DFT results

LAK on r²SCAN geometries predicts that an O atom (bonded to 2 In, 1 Ga and 1 Zn; 2.63 Å from the defect) at an O vacancy holding one H (charge -1; as H on metal; the missing O was bonded to 1 In, 1 Ga and 1 Zn; nearest metals Zn at 1.8 Å, In at 2.4 Å, Ga at 2.8 Å, In at 2.9 Å and Zn at 3.0 Å) in amorphous InGaZnO4 of low density (5.53 g/cm³) (remark: such values missed their lab check; a learned potential made the glass; metals trap two of the electrons, and in HSE06 such forms are almost never as stable as charge +1; includes a lasting rearrangement of the glass) has a ¹⁷O C_Q of -2.00 MHz.